Simulation summary

## glassy GeS2, one Kr atom, at one cell's bottleneck, in a ring of 12 Ge and 12 S atoms, centred 2.74 Å from the nearest atom of the undisturbed glass, closest contact Kr to S 3.21 Å
r²SCAN+rVV10 results
remark: a learned potential made the glass
hop length: 3.9 Å
largest shift in position of a glass atom from before to after the hop: 0.3 Å
energy barrier for that single jump from its higher-energy side at coarser settings: 0.28 eV
single-jump Ea from the more stable side (coarser settings): 0.36 eV

## glassy ZrSiO4, one Ne atom, at one cell's bottleneck, in a ring of 3 Zr, 2 Si and 5 O atoms, centred 1.99 Å from the nearest atom of the undisturbed glass, closest contact Ne to O 2.25 Å
r²SCAN+rVV10 results
remark: a learned potential made the glass
hop length: 2.5 Å
largest shift in position of a glass atom from before to after the hop: 0.5 Å
energy barrier for that single jump from its higher-energy side at coarser settings: 0.17 eV
single-jump Ea from the more stable side (coarser settings): 0.40 eV